crystal; system; theory; remark; result
the gas-phase protolysis PtF6 + CH3SH → Pt(CH3S)F5 + HF; -; PW6B95-D3(BJ)//ωB97X-D3(BJ); "the same calculation in ωB97M-V missed its lab check on transition metals' reaction enthalpies; a species has a lower, rearranged form; strong spin-orbit coupling is left out; a species is a high-lying triplet, not what would really form"; reaction enthalpy ΔH_r (298 K) -265.9 kJ/mol
clean m-HfO2(-111); intact adsorbed AlMe2(OiPr), coverage 0.76 per nm²; r2SCAN on r2SCAN+rVV10 geometries; -; change in vacuum level on adsorption (after minus before) -0.30 eV
α-alumina; Cl_O-Ge_Al pair, in its lowest form at each charge; DFT-r2SCAN; not checked against measurements; "(-/2-) thermodynamic transition level above the valence band edge 6.78 eV; rate of change with pressure of E_T − E_V for the (-1/-2) level 34 meV/GPa; pressure coefficient of E_C − ε(-1/-2) 16 meV/GPa"
Al2O3/GaN(0001) stack; "Al atom (bonded to 1 H at 1.66 Å and 5 O at 1.80 to 2.01 Å; bonded to the added H; 3.6 Å into the amorphous Al2O3 from the interface at the N face (000-1) of GaN) at interstitial H (charge -1; 3.2 Å into the amorphous Al2O3 from the interface at the N face (000-1) of GaN) in a stack"; HSE06 ΔSCF; "atoms' shifts narrowly missed their lab check; one small model of the interface; the glass has partly ordered; includes a wider rearrangement of the stack; the frozen core made Al's shifts 12% off in test molecules"; Al 2p chemical shift relative to the same atom in the absence of the defect -0.91 eV